Relaxed structures from a DFT study of As on Se's site in MgZn7Se8 (F-43m)

They can include metastable forms and reference structures, such as a clean host or a free molecule. Learned potentials proposed many of the starting structures, and made any amorphous part.

A periodic cell (AsMg8Se63Zn56, charge -1), relaxed in r2SCAN:
128
Lattice="-11.4043 0 11.4043 0 11.4043 11.4043 -11.4043 11.4043 0" pbc="T T T"
Zn -0.003 2.854 2.853
Zn -8.552 11.404 2.854
Se -4.277 4.272 4.273
Se -7.131 7.126 4.273
Se -9.98 9.977 4.274
Se -12.831 12.828 4.274
Zn -5.706 5.699 5.699
Zn -8.564 8.55 5.704
Zn -11.41 11.4 5.714
Mg -5.699 11.405 5.704
Zn -14.261 14.247 5.704
Zn -8.55 14.26 5.712
Mg -11.4 17.106 5.704
Se -7.131 4.272 7.128
Se -4.277 7.126 7.127
Se -12.826 9.982 7.118
Se -9.979 12.829 7.13
Se -9.957 7.158 7.159
Se -7.164 9.944 7.16
Se -15.65 12.852 7.16
Se -12.864 15.643 7.159
Zn -8.564 5.705 8.549
Zn -17.106 14.246 8.548
Zn -11.432 8.555 8.554
Zn -5.707 8.555 8.555
Zn -14.255 11.379 8.555
Zn -8.558 11.406 8.558
Zn -11.405 14.252 8.558
Zn -14.255 17.103 8.554
Se -7.163 7.157 9.946
Se -9.949 9.942 9.944
Se -12.863 12.856 9.945
Se -15.649 15.643 9.944
Se -9.98 4.273 9.978
Se -12.825 7.116 9.983
Se -15.692 9.984 9.984
Se -4.277 9.978 9.978
Se -18.535 12.828 9.979
Se -7.129 12.829 9.977
Se -9.978 15.678 9.976
Se -12.83 18.53 9.978
Zn -8.553 2.854 11.403
Zn -11.41 5.716 11.4
Zn -14.255 8.555 11.376
Zn -8.557 8.559 11.405
Zn -17.096 11.401 11.4
Mg -11.404 11.401 11.404
Zn -5.709 11.407 11.407
Mg -0.002 11.4 11.403
Zn -14.25 14.252 11.404
Zn -8.553 14.257 11.403
Zn -2.862 14.257 11.399
Mg -17.104 17.106 11.408
Zn -11.403 17.101 11.406
Zn -8.553 19.949 11.4
Zn -14.26 19.955 11.412
Se -12.831 4.272 12.829
Se -9.978 7.129 12.83
Se -18.536 9.977 12.83
Se -7.129 9.974 12.833
Se -15.678 12.829 12.83
Se -4.279 12.828 12.83
Se -12.832 15.678 12.831
Se -9.98 18.528 12.83
Se -15.649 7.159 12.852
Se -12.864 9.942 12.858
Se -21.352 12.86 12.862
Se -9.945 12.861 12.861
Se -18.566 15.647 12.862
Se -7.159 15.648 12.86
Se -15.649 18.562 12.868
Se -12.863 21.349 12.861
Zn -14.26 5.705 14.245
Zn -17.105 8.549 14.244
Zn -14.25 11.406 14.249
Zn -8.55 5.715 14.259
Zn -11.404 8.559 14.251
Zn -8.553 11.405 14.255
Zn -2.863 11.4 14.257
Zn -17.098 14.26 14.259
Zn -11.404 14.256 14.254
Zn -5.709 14.251 14.252
Zn -14.254 17.107 14.279
Zn -8.557 17.101 14.25
Zn -11.411 19.948 14.257
Zn -17.107 19.959 14.281
Se -12.863 7.157 15.645
Se -15.649 9.943 15.643
Se -18.565 12.86 15.65
Se -21.351 15.646 15.648
Se -9.947 15.646 15.648
Se -12.855 18.572 15.641
Se -15.635 21.354 15.64
Se -9.975 9.975 15.679
Se -12.83 12.829 15.678
Se -7.157 12.856 15.651
Se -15.688 15.672 15.673
Se -18.539 18.522 15.675
Zn -14.254 8.555 17.102
Zn -11.402 11.406 17.099
Zn -14.253 14.28 17.104
Zn -8.556 14.251 17.099
Mg -11.426 17.102 17.105
Zn -19.933 19.96 17.106
Mg -17.106 22.781 17.107
Zn -17.044 17.17 17.169
Zn -14.317 19.894 17.163
Se -12.831 9.977 18.531
Se -9.978 12.828 18.528
Se -18.54 15.673 18.525
As -15.681 18.537 18.537
Se -15.649 12.868 18.562
Se -12.856 15.638 18.575
Se -21.345 18.563 18.563
Se -18.574 21.356 18.578
Zn -8.553 11.401 19.947
Zn -11.409 14.256 19.947
Zn -14.317 17.161 19.894
Zn -17.055 19.898 19.9
Zn -14.259 11.414 19.954
Zn -17.108 14.28 19.958
Zn -19.935 17.107 19.959
Zn -22.801 19.955 19.953
Se -12.861 12.859 21.352
Se -15.637 15.638 21.355
Se -18.575 18.573 21.36
Se -21.352 21.35 21.351
Mg -17.105 17.103 22.784

A periodic cell (AsMg8Se63Zn56, charge +1), relaxed in r2SCAN:
128
Lattice="-11.4043 0 11.4043 0 11.4043 11.4043 -11.4043 11.4043 0" pbc="T T T"
Mg -0.026 0.016 0.015
Zn -2.847 2.847 0.007
Zn -2.842 0.014 2.842
Zn -2.863 5.68 2.827
Se -7.117 7.106 4.24
Se -9.941 9.96 4.24
Se -4.283 4.253 4.252
Se -12.806 12.837 4.256
Zn -11.289 11.472 5.63
Zn -2.862 2.831 5.677
Zn -5.703 5.683 5.679
Mg -0.033 5.673 5.674
Zn -8.522 8.543 5.682
Zn -2.86 8.531 5.688
Mg -5.7 11.396 5.697
Zn -14.219 8.657 5.783
Se -7.118 4.243 7.104
Se -9.903 7.131 7.128
Se -4.284 7.111 7.111
Se -12.622 10.024 7.053
Se -15.631 12.808 7.139
Se -9.939 12.854 7.14
Se -12.883 15.623 7.145
Se -7.15 9.938 7.152
Zn -14.157 11.322 8.418
Zn -8.523 5.687 8.54
Zn -2.86 5.691 8.53
Zn -11.314 8.544 8.54
Zn -5.696 8.546 8.545
Zn -0.048 8.542 8.539
Zn -17.06 14.249 8.504
Zn -11.455 14.213 8.54
Zn -8.521 11.407 8.552
Zn -2.853 11.397 8.556
Zn -5.656 14.241 8.585
Zn -8.687 17.062 8.559
Zn -14.217 5.786 8.654
Se -15.461 9.429 9.427
Se -7.149 7.151 9.94
Se -18.546 12.825 9.92
Se -12.909 12.799 9.924
Se -15.654 15.637 9.931
Se -9.943 4.241 9.957
Se -12.62 7.055 10.023
Se -9.902 9.955 9.952
Se -4.279 9.974 9.973
Se -7.116 12.838 9.983
Se -10.051 15.625 9.99
Se -12.854 18.516 9.97
Zn -14.157 8.421 11.318
Zn -8.549 2.852 11.398
Zn -8.52 8.556 11.403
Zn -2.853 8.559 11.393
Mg -11.41 11.383 11.384
Zn -5.692 11.408 11.404
Zn -8.571 14.242 11.4
Zn -14.252 14.257 11.358
Mg -17.103 17.1 11.398
Zn -11.446 17.092 11.405
Mg -5.721 17.085 11.387
Zn -8.672 19.96 11.421
Zn -11.291 5.633 11.468
Zn -17.412 11.667 11.664
Se -12.81 4.258 12.833
Se -15.631 7.141 12.806
Se -9.94 7.142 12.85
Se -18.544 9.921 12.823
Se -12.91 9.924 12.8
Se -7.116 9.985 12.837
Se -15.67 12.827 12.827
Se -9.972 12.85 12.848
Se -4.274 12.83 12.83
Se -12.869 15.665 12.835
Se -21.332 12.856 12.855
Se -18.556 15.645 12.865
Se -7.183 15.635 12.85
Se -10.039 18.511 12.854
Se -15.651 18.566 12.852
Se -12.873 21.345 12.861
Zn -17.059 8.509 14.244
Zn -11.455 8.541 14.211
Zn -5.654 8.591 14.236
Zn -8.569 11.405 14.237
Zn -11.419 14.246 14.241
Zn -5.725 14.241 14.24
Zn -22.79 14.258 14.25
Zn -8.574 17.088 14.242
Zn -14.248 17.152 14.245
Zn -8.552 5.708 14.25
Zn -19.951 11.402 14.252
Zn -14.254 11.361 14.253
Zn -17.104 14.264 14.262
Zn -11.448 19.956 14.28
Se -12.882 7.143 15.623
Se -15.653 9.93 15.638
Se -10.051 9.992 15.623
Se -7.181 12.849 15.636
Se -18.554 12.865 15.645
Se -21.33 15.648 15.646
Se -9.974 15.639 15.638
Se -12.87 12.835 15.663
Se -15.667 15.695 15.693
Se -18.545 18.589 15.668
Se -12.91 18.586 15.691
Se -15.623 21.366 15.65
Zn -17.423 16.851 16.847
Zn -8.684 8.564 17.055
Zn -11.447 11.407 17.089
Mg -5.719 11.386 17.084
Zn -14.251 14.248 17.146
Zn -8.572 14.246 17.084
Zn -19.954 14.256 17.107
Mg -11.424 17.106 17.103
Se -12.855 9.97 18.516
Se -10.04 12.854 18.509
Se -21.406 18.549 18.545
Se -18.735 21.41 18.485
Se -15.652 12.853 18.565
Se -18.545 15.672 18.587
Se -12.913 15.693 18.583
As -15.442 19.032 19.03
Zn -17.607 19.749 19.749
Zn -11.451 14.284 19.95
Zn -8.672 11.424 19.954
Se -12.873 12.863 21.345
Se -21.415 21.349 21.347
Se -15.625 15.654 21.363
Se -18.737 18.485 21.41

A periodic cell (AsMg8Se63Zn56, atomic moments summing to 0.6 μB), relaxed in r2SCAN:
128
Lattice="-11.4043 0 11.4043 0 11.4043 11.4043 -11.4043 11.4043 0" pbc="T T T"
Zn -2.839 2.845 0.007
Mg -11.39 11.39 0.001
Zn -2.844 0.017 2.846
Zn -5.699 2.86 2.848
Zn -8.549 5.703 2.852
Zn -11.418 8.561 2.871
Se -4.268 4.28 4.269
Se -7.122 7.13 4.272
Se -9.967 9.977 4.271
Se -12.819 12.838 4.269
Mg -5.698 0.011 5.69
Zn -8.549 2.861 5.695
Zn -2.842 2.86 5.693
Mg -11.421 5.706 5.716
Zn -5.692 5.707 5.695
Zn -8.551 8.552 5.707
Zn -11.387 11.423 5.692
Mg -5.698 11.401 5.703
Zn -8.562 14.253 5.701
Mg -11.403 17.099 5.697
Zn -14.311 8.617 5.775
Se -7.122 4.281 7.121
Se -4.27 7.128 7.127
Se -12.8 10.008 7.133
Se -9.977 12.834 7.136
Se -9.947 7.165 7.163
Se -7.162 9.946 7.167
Se -15.638 12.869 7.151
Se -12.86 15.647 7.161
Zn -8.545 0.005 8.542
Zn -5.686 2.864 8.536
Zn -8.549 5.71 8.549
Zn -2.843 5.705 8.548
Zn -17.1 8.601 8.525
Zn -14.232 11.426 8.541
Zn -8.562 17.092 8.537
Zn -11.396 2.847 8.559
Zn -11.408 8.554 8.564
Zn -5.701 8.553 8.556
Zn -8.556 11.407 8.56
Zn -11.401 14.264 8.556
Zn -5.704 14.265 8.563
Se -15.64 15.651 9.942
Se -9.968 4.275 9.975
Se -12.815 7.116 9.984
Se -7.159 7.162 9.951
Se -9.943 9.948 9.952
Se -15.657 9.979 9.963
Se -4.276 9.979 9.983
Se -18.519 12.831 9.964
Se -7.132 12.83 9.986
Se -12.857 12.877 9.954
Se -9.982 15.687 9.987
Se -12.829 18.534 9.979
Zn -8.545 2.858 11.397
Zn -11.394 5.712 11.401
Zn -14.234 8.541 11.393
Zn -19.94 8.552 11.387
Zn -8.554 8.557 11.41
Zn -2.856 8.553 11.409
Zn -17.097 11.412 11.39
Mg -11.403 11.405 11.408
Zn -5.707 11.407 11.411
Zn -14.25 14.27 11.409
Zn -8.556 14.26 11.407
Mg -17.104 17.105 11.409
Zn -11.41 17.113 11.411
Se -12.819 4.277 12.826
Se -9.976 7.129 12.832
Se -18.517 9.971 12.815
Se -7.131 9.98 12.837
Se -15.675 12.831 12.83
Se -4.275 12.832 12.832
Se -12.838 15.696 12.849
Se -9.975 18.539 12.832
Se -15.638 7.158 12.853
Se -12.861 9.942 12.862
Se -21.342 12.865 12.856
Se -9.948 12.869 12.867
Se -18.567 15.647 12.867
Se -7.161 15.653 12.86
Se -15.657 18.573 12.872
Se -12.863 21.347 12.866
Zn -11.395 2.865 14.249
Zn -14.244 5.705 14.247
Zn -17.092 8.547 14.249
Zn -19.949 11.409 14.243
Zn -8.558 5.712 14.255
Zn -11.402 8.552 14.253
Zn -14.246 11.403 14.254
Zn -8.555 11.409 14.257
Zn -17.111 14.263 14.262
Zn -11.405 14.262 14.259
Zn -14.269 17.129 14.281
Zn -17.117 19.962 14.276
Se -12.856 7.157 15.645
Se -15.639 9.94 15.644
Se -18.566 12.859 15.647
Se -7.162 12.873 15.641
Se -21.346 15.648 15.645
Se -9.949 15.658 15.649
Se -15.646 21.373 15.634
Se -9.982 9.979 15.676
Se -12.833 12.835 15.685
Se -15.692 15.682 15.69
Se -18.541 18.518 15.676
Se -12.897 18.592 15.689
Zn -14.245 8.549 17.102
Zn -8.565 8.534 17.082
Zn -11.402 11.404 17.103
Zn -14.256 14.27 17.12
Zn -17.099 17.149 17.171
Se -12.826 9.976 18.531
Se -9.97 12.828 18.526
Se -18.55 15.66 18.53
As -15.656 18.49 18.515
Se -18.573 21.347 18.535
Se -15.65 12.864 18.571
Se -12.859 15.639 18.587
Se -21.352 18.559 18.559
Zn -11.403 8.546 19.948
Zn -14.296 17.134 19.943
Zn -14.252 11.408 19.958
Se -18.538 18.554 21.31
Se -21.333 21.338 21.335
Se -12.849 12.85 21.357
Se -15.634 15.624 21.366
Mg -17.09 17.096 22.798

A periodic cell (AsMg8Se63Zn56, charge +2, atomic moments summing to 0.6 μB), relaxed in r2SCAN:
128
Lattice="-11.4043 0 11.4043 0 11.4043 11.4043 -11.4043 11.4043 0" pbc="T T T"
Mg -0.016 0.008 0.013
Zn -2.83 2.834 0.022
Zn -2.829 0.033 2.825
Zn -2.848 5.681 2.847
Zn -5.67 8.527 2.868
Zn -8.561 11.409 2.853
Se -9.949 9.961 4.247
Se -4.281 4.262 4.26
Se -7.12 7.113 4.257
Se -12.805 12.838 4.26
Zn -11.297 11.467 5.624
Zn -2.844 2.855 5.672
Mg -11.43 5.71 5.722
Zn -5.697 5.693 5.69
Mg -0.031 5.676 5.676
Zn -2.853 8.535 5.7
Zn -8.523 8.553 5.689
Zn -14.229 8.728 5.696
Mg -5.706 11.398 5.703
Zn -8.56 14.247 5.696
Se -7.122 4.256 7.111
Se -9.907 7.142 7.135
Se -4.283 7.12 7.118
Se -12.647 10.012 7.07
Se -15.642 12.846 7.137
Se -9.953 12.847 7.139
Se -7.156 9.943 7.159
Se -12.878 15.633 7.152
As -15.317 7.686 7.692
Zn -14.14 11.412 8.384
Zn -5.671 2.871 8.523
Zn -8.526 5.696 8.544
Zn -2.857 5.704 8.533
Zn -0.055 8.549 8.549
Zn -5.698 8.552 8.55
Zn -8.521 11.418 8.549
Zn -11.442 14.235 8.542
Zn -8.68 17.07 8.54
Zn -11.287 8.554 8.553
Zn -2.856 11.397 8.562
Zn -5.667 14.237 8.582
Zn -14.207 5.731 8.722
Se -15.404 9.42 9.442
Se -7.157 7.159 9.94
Se -18.547 12.823 9.92
Se -12.899 12.817 9.935
Se -15.652 15.649 9.935
Se -9.947 4.243 9.956
Se -12.618 7.066 10.032
Se -9.903 9.968 9.957
Se -4.283 9.979 9.98
Se -7.122 12.847 9.988
Se -10.033 15.642 9.992
Se -12.853 18.522 9.98
Zn -8.558 2.85 11.395
Mg -5.708 5.701 11.396
Zn -14.122 8.375 11.409
Zn -8.523 8.558 11.404
Zn -2.859 8.562 11.396
Mg -11.405 11.392 11.397
Zn -5.697 11.411 11.407
Zn -8.571 14.247 11.411
Zn -14.255 14.273 11.365
Zn -11.446 17.097 11.407
Mg -5.708 17.067 11.434
Zn -8.667 19.96 11.434
Zn -11.284 5.625 11.474
Zn -17.437 11.705 11.704
Se -12.807 4.263 12.836
Se -15.643 7.141 12.844
Se -9.943 7.141 12.849
Se -18.548 9.927 12.831
Se -12.897 9.93 12.824
Se -7.125 9.99 12.839
Se -15.664 12.83 12.835
Se -4.281 12.838 12.833
Se -12.863 15.671 12.841
Se -21.337 12.857 12.853
Se -9.972 12.859 12.863
Se -18.562 15.638 12.86
Se -7.194 15.639 12.873
Se -10.034 18.512 12.861
Se -15.657 18.568 12.855
Se -12.87 21.344 12.864
Zn -8.563 5.696 14.239
Zn -11.436 8.537 14.232
Zn -5.675 8.582 14.225
Zn -8.57 11.411 14.248
Zn -22.787 14.261 14.247
Zn -14.254 17.151 14.24
Zn -14.253 11.367 14.273
Zn -17.11 14.257 14.256
Zn -11.415 14.256 14.256
Zn -5.723 14.252 14.253
Zn -8.576 17.099 14.269
Zn -11.448 19.964 14.282
Se -12.877 7.15 15.632
Se -10.033 9.986 15.645
Se -18.561 12.862 15.644
Se -7.191 12.867 15.642
Se -21.334 15.648 15.648
Se -15.651 21.395 15.624
Se -15.652 9.936 15.651
Se -12.864 12.839 15.676
Se -15.663 15.678 15.683
Se -9.983 15.653 15.658
Se -18.555 18.582 15.667
Se -12.925 18.587 15.705
Zn -17.457 16.798 16.786
Zn -8.682 8.535 17.071
Zn -11.443 11.405 17.095
Mg -5.713 11.429 17.079
Zn -8.575 14.263 17.098
Zn -14.253 14.243 17.155
Se -12.851 9.976 18.524
Se -10.038 12.857 18.514
Se -18.708 21.415 18.475
Se -15.656 12.854 18.573
Se -18.548 15.671 18.58
Se -12.923 15.698 18.598
Se -21.411 18.55 18.556
Zn -8.676 11.438 19.959
Zn -11.45 14.278 19.962
Zn -17.616 20.008 19.99
Se -21.394 21.341 21.346
Se -12.869 12.858 21.351
Se -15.637 15.638 21.387
Se -18.692 18.476 21.409

A periodic cell (AsMg8Se63Zn56, charge +1), relaxed in r2SCAN:
128
Lattice="-11.4043 0 11.4043 0 11.4043 11.4043 -11.4043 11.4043 0" pbc="T T T"
Zn -0.028 2.831 2.827
Zn -8.531 5.703 2.84
Zn -11.289 8.636 2.769
Zn -2.854 5.697 2.855
Zn -5.702 8.555 2.852
Se -4.282 4.275 4.272
Se -7.123 7.134 4.273
Se -9.941 10.014 4.283
Se -12.844 12.825 4.268
Zn -8.53 2.856 5.686
Zn -2.854 2.86 5.691
Mg -11.334 5.71 5.707
Zn -5.696 5.71 5.702
Mg -0.036 5.704 5.705
Zn -8.529 8.572 5.707
Zn -2.854 8.556 5.715
Mg -17.065 11.407 5.667
Zn -11.444 11.383 5.695
Zn -8.668 14.239 5.702
Se -7.124 4.28 7.128
Se -4.284 7.14 7.136
Se -12.879 9.937 7.099
Se -10.038 12.803 7.142
Se -9.912 7.187 7.177
Se -7.15 9.972 7.174
Se -15.653 12.87 7.151
Se -12.882 15.649 7.166
Zn -5.7 2.862 8.545
Zn -11.429 8.548 8.539
Zn -14.247 11.419 8.504
Zn -11.29 2.775 8.627
Zn -8.53 5.721 8.561
Zn -2.854 5.722 8.55
Zn -5.707 8.572 8.569
Zn -0.029 8.578 8.573
Zn -8.576 11.404 8.559
Zn -2.863 11.425 8.573
Zn -11.449 14.247 8.562
Zn -5.714 14.256 8.581
Zn -8.679 17.089 8.575
Zn -17.418 8.818 8.815
Se -12.877 7.105 9.933
Se -9.976 9.942 9.939
Se -15.652 15.659 9.941
Se -9.941 4.291 10.005
Se -7.15 7.176 9.971
Se -15.663 9.964 9.96
Se -4.286 9.996 9.994
Se -18.52 12.826 9.973
Se -7.159 12.834 9.982
Se -12.897 12.852 9.96
Se -10.046 15.662 10.015
Se -12.851 18.548 9.991
Zn -8.545 2.859 11.398
Mg -17.065 5.668 11.407
Zn -11.446 5.702 11.377
Zn -14.25 8.511 11.411
Zn -8.574 8.565 11.398
Zn -2.864 8.576 11.42
Mg -22.781 11.401 11.398
Zn -17.103 11.4 11.393
Mg -11.414 11.405 11.404
Zn -5.728 11.414 11.408
Zn -2.853 14.242 11.399
Zn -14.252 14.303 11.392
Zn -8.574 14.259 11.416
Mg -17.061 17.144 11.41
Zn -11.445 17.122 11.425
Se -12.844 4.271 12.822
Se -10.037 7.146 12.8
Se -18.522 9.979 12.819
Se -7.159 9.987 12.83
Se -15.668 12.835 12.83
Se -4.282 12.824 12.82
Se -7.154 15.64 12.85
Se -9.942 18.522 12.796
Se -12.846 21.371 12.843
Se -15.652 7.155 12.867
Se -12.899 9.961 12.85
Se -21.329 12.868 12.861
Se -9.976 12.871 12.867
Se -18.577 15.711 12.858
Se -12.871 15.705 12.873
Se -15.631 18.581 12.909
Zn -17.409 13.994 13.989
Zn -8.665 5.711 14.234
Zn -11.449 8.565 14.245
Zn -5.711 8.591 14.247
Zn -2.85 11.408 14.233
Zn -5.701 14.251 14.248
Zn -19.949 11.408 14.255
Zn -14.254 11.4 14.296
Zn -8.572 11.424 14.252
Zn -11.416 14.273 14.264
Zn -14.149 17.244 14.326
Se -12.879 7.166 15.649
Se -7.152 12.851 15.639
Se -21.404 15.642 15.636
Se -9.921 15.64 15.628
Se -18.683 18.602 15.609
Se -12.647 18.649 15.587
Se -15.626 21.339 15.626
Se -15.651 9.944 15.654
Se -10.046 10.021 15.657
Se -18.575 12.862 15.708
Se -12.87 12.878 15.699
Se -15.435 16.22 16.217
Zn -14.219 19.87 16.997
Zn -8.678 8.585 17.077
Mg -17.06 11.41 17.142
Zn -11.446 11.434 17.115
Zn -14.148 14.33 17.236
Zn -17.601 17.293 17.288
As -15.448 18.027 18.021
Se -12.85 9.994 18.545
Se -9.94 12.805 18.512
Se -18.578 21.35 18.492
Se -15.631 12.913 18.578
Se -18.688 15.615 18.597
Se -12.648 15.592 18.643
Se -21.402 18.578 18.571
Zn -8.544 11.408 19.94
Zn -14.215 17.008 19.863
Se -15.627 15.633 21.331
Se -18.577 18.496 21.348
Se -21.323 21.347 21.338
Se -12.845 12.847 21.368
Zn -19.951 19.951 22.8

A periodic cell (AsMg4Se31Zn28, charge +1), relaxed in r2SCAN:
64
Lattice="0 11.4043 0 -11.4043 0 0 0 0 11.4043" pbc="T T T"
Zn -8.522 2.846 0.016
Zn -11.347 5.696 0.031
Zn -2.843 8.58 0.024
Zn -8.658 8.613 0.078
Zn -2.594 2.56 0.328
Se -9.937 1.454 1.443
Se -7.075 4.247 1.401
Se -1.439 4.311 1.448
Se -4.238 7.154 1.435
Se -7.132 9.984 1.44
Se -4.317 1.384 1.472
Se -9.979 7.116 1.491
Se -1.442 9.951 1.486
Zn -11.402 2.823 2.837
Zn -8.466 5.689 2.821
Zn -5.721 8.513 2.832
Zn -5.734 2.855 2.886
Zn -2.945 5.68 2.876
Zn -11.399 8.541 2.881
Zn -8.58 11.381 2.854
Zn -2.852 11.368 2.893
Se -9.914 4.224 4.145
Se -7.17 1.418 4.236
Se -1.462 7.102 4.239
Se -1.407 1.398 4.279
Se -4.297 4.244 4.298
Se -7.094 7.11 4.3
Se -4.26 9.898 4.279
Se -9.98 9.964 4.297
Zn -2.578 8.745 5.529
Zn -8.66 2.759 5.628
Mg -11.289 5.695 5.644
Mg -5.698 0.007 5.735
Zn -2.829 2.842 5.684
Zn -8.514 8.565 5.715
Zn -11.396 11.378 5.728
Zn -5.759 5.611 5.763
Se -7.343 4.231 7.035
Se -9.977 1.367 7.149
Se -1.297 4.181 7.077
Se -4.246 1.507 7.163
Se -9.943 7.196 7.152
Se -7.103 9.911 7.194
Se -1.434 9.998 7.203
As -4.507 6.677 7.554
Zn -5.807 2.946 8.399
Zn -2.352 5.89 8.352
Zn -8.451 0.027 8.554
Zn -11.34 2.825 8.578
Zn -8.601 5.707 8.56
Zn -11.307 8.606 8.586
Zn -2.962 11.402 8.583
Zn -5.765 8.44 8.653
Se -4.442 4.831 9.309
Se -1.509 1.481 9.921
Se -9.907 10.042 9.949
Se -7.049 1.498 9.969
Se -9.976 4.259 10.008
Se -7.353 7.207 10.026
Se -1.293 7.206 10.044
Se -4.304 9.947 10
Mg -5.734 5.799 11.311
Mg -0.016 0.019 11.394
Zn -5.722 11.38 11.383

A periodic cell (AsMg4Se31Zn28, charge +2, net moment 1 μB), relaxed in HSE06 with forces of up to 0.15 eV/Å left:
64
Lattice="0 11.4043 0 -11.4043 0 0 0 0 11.4043" pbc="T T T"
Mg -0.007 0.013 0.002
Zn -2.834 2.844 0.012
Zn -8.567 2.85 0
Mg -5.712 5.675 0.037
Zn -11.331 5.622 0.055
Zn -8.648 8.557 0.06
Zn -6.019 0.295 0.301
Se -4.256 1.429 1.444
Se -1.429 4.269 1.441
Se -4.238 7.157 1.426
Se -7.131 9.931 1.445
Se -1.506 9.951 1.407
Se -9.943 1.454 1.452
Se -7.179 4.231 1.473
Se -10.02 7.128 1.477
Zn -8.581 5.702 2.845
Zn -2.84 5.733 2.836
Zn -0.087 8.557 2.85
Zn -8.563 0.003 2.852
Zn -5.708 2.85 2.857
Zn -11.384 2.86 2.852
Zn -5.624 8.557 2.851
Zn -2.836 11.39 2.868
Se -7.172 1.466 4.243
Se -7.128 7.17 4.243
Se -9.995 9.974 4.206
Se -1.426 1.453 4.253
Se -9.952 4.261 4.262
Se -4.248 4.274 4.26
Se -1.521 7.188 4.286
Se -4.234 9.968 4.256
Zn -6.027 5.395 5.391
Zn -11.302 0.094 5.606
Zn -8.643 8.539 5.646
Mg -5.704 0.017 5.677
Zn -2.843 2.836 5.715
Zn -8.562 2.859 5.704
Mg -0.042 5.704 5.691
Zn -2.765 8.722 5.732
Se -4.237 1.435 7.142
Se -9.985 1.486 7.128
Se -9.948 7.133 7.13
Se -7.271 9.997 7.073
Se -1.207 10.06 7.059
Se -7.12 4.259 7.175
Se -1.525 4.288 7.174
As -3.877 7.709 7.72
Zn -2.716 0.011 8.385
Zn -0.074 2.844 8.545
Zn -8.646 5.648 8.539
Zn -11.324 8.569 8.532
Zn -8.627 0.033 8.55
Zn -5.633 2.833 8.553
Zn -6.238 8.588 8.648
Zn -2.794 5.64 8.75
Se -3.998 9.453 9.404
Se -7.131 1.438 9.934
Se -1.502 1.424 9.943
Se -10.003 4.212 9.967
Se -4.263 4.218 10.001
Se -7.309 7.053 10.046
Se -1.255 7.084 9.997
Se -9.937 9.965 9.965
Zn -2.743 8.409 11.397

A periodic cell (AsMg4Se31Zn28, charge +1), relaxed in HSE06:
64
Lattice="0 11.4043 0 -11.4043 0 0 0 0 11.4043" pbc="T T T"
Mg -0.018 0.02 0.013
Zn -8.547 2.854 0.013
Zn -8.638 8.565 0.045
Zn -11.313 5.629 0.086
Zn -5.989 0.27 0.279
Se -4.253 1.445 1.441
Se -4.222 7.162 1.409
Se -1.513 9.945 1.402
Se -9.936 1.458 1.46
Se -7.153 4.254 1.467
Se -1.426 4.262 1.452
Se -9.991 7.137 1.498
Se -7.124 9.937 1.452
Zn -2.839 5.74 2.836
Zn -5.6 8.559 2.847
Zn -0.093 8.557 2.844
Zn -8.554 0.007 2.863
Zn -11.384 2.858 2.864
Zn -5.701 2.868 2.868
Zn -8.551 5.711 2.864
Zn -2.837 11.388 2.864
Se -10.009 9.986 4.201
Se -7.16 1.474 4.251
Se -1.428 1.451 4.262
Se -9.937 4.262 4.262
Se -4.249 4.292 4.29
Se -7.115 7.186 4.261
Se -1.514 7.188 4.286
Se -4.221 9.967 4.262
Zn -5.996 5.451 5.46
Zn -11.317 0.083 5.635
Zn -2.84 2.834 5.743
Zn -8.558 2.86 5.719
Mg -0.043 5.697 5.693
Zn -8.653 8.566 5.654
Mg -5.707 11.402 5.692
Zn -2.801 8.659 5.789
Se -9.995 1.497 7.14
Se -9.945 7.127 7.131
Se -7.319 10.033 7.079
Se -1.216 10.033 7.06
Se -4.226 1.41 7.16
Se -7.119 4.257 7.193
Se -1.515 4.29 7.183
As -4.046 7.649 7.637
Zn -6.215 8.371 8.364
Zn -2.748 11.321 8.435
Zn -8.637 0.041 8.569
Zn -5.599 2.844 8.567
Zn -0.093 2.849 8.558
Zn -8.647 5.652 8.574
Zn -11.346 8.547 8.551
Zn -2.805 5.799 8.65
Se -4.043 9.423 9.42
Se -7.118 1.446 9.941
Se -1.515 1.409 9.941
Se -10.002 4.2 9.989
Se -4.216 4.268 9.961
Se -7.315 7.088 10.031
Se -1.217 7.059 10.033
Se -9.954 9.975 9.976
Zn -2.749 8.435 11.32
Zn -2.84 2.867 11.389
Mg -5.702 5.699 11.395

A periodic cell (AsMg4Se31Zn28, net moment 1 μB), relaxed in HSE06 with forces of up to 0.12 eV/Å left:
64
Lattice="0 11.4043 0 -11.4043 0 0 0 0 11.4043" pbc="T T T"
Mg -11.399 0.005 0.003
Zn -2.855 2.839 0.008
Zn -8.543 2.86 0.019
Zn -8.564 8.548 0.008
Se -4.28 1.423 1.425
Se -1.428 4.271 1.428
Se -9.98 7.123 1.425
Se -1.459 9.944 1.431
Se -7.132 9.975 1.428
Se -9.943 1.46 1.456
Se -7.136 4.268 1.46
Se -4.247 7.157 1.456
Zn -0.005 8.555 2.836
Zn -2.848 11.398 2.836
Zn -8.548 0.003 2.853
Zn -11.399 2.856 2.853
Zn -5.701 2.858 2.859
Zn -8.544 5.702 2.859
Zn -2.841 5.715 2.855
Zn -5.689 8.562 2.855
Se -7.15 1.465 4.249
Se -9.939 4.254 4.25
Se -1.441 7.166 4.232
Se -4.238 9.962 4.232
Se -1.421 1.425 4.259
Se -4.261 4.297 4.303
Se -7.105 7.141 4.304
Se -9.978 9.982 4.259
Zn 0.001 -0.001 5.693
Zn -8.56 2.843 5.704
Zn -2.836 2.833 5.708
Zn -5.747 5.653 5.738
Mg -0.001 5.709 5.695
Zn -2.861 8.543 5.713
Zn -8.57 8.566 5.708
Mg -5.694 11.403 5.695
Se -9.979 1.425 7.125
Se -1.417 4.212 7.141
Se -7.191 9.987 7.141
Se -1.414 9.989 7.124
Se -4.247 1.452 7.157
Se -7.145 4.258 7.162
Se -9.951 7.156 7.157
As -4.225 7.18 7.156
Zn -2.884 5.636 8.478
Zn -5.766 8.521 8.478
Zn -8.572 0.006 8.566
Zn -11.398 2.832 8.566
Zn -5.697 2.833 8.572
Zn -8.57 5.707 8.572
Zn -0.012 8.55 8.553
Zn -2.853 11.391 8.553
Se -1.454 7.106 9.943
Se -4.297 9.951 9.944
Se -7.135 1.423 9.99
Se -1.458 1.447 9.956
Se -4.246 4.227 9.958
Se -9.98 4.268 9.989
Se -7.176 7.158 9.958
Se -9.956 9.946 9.956
Mg -5.691 5.713 11.384
Zn -0.018 5.692 11.396
Zn -2.862 8.541 11.383
Zn -5.711 11.386 11.396
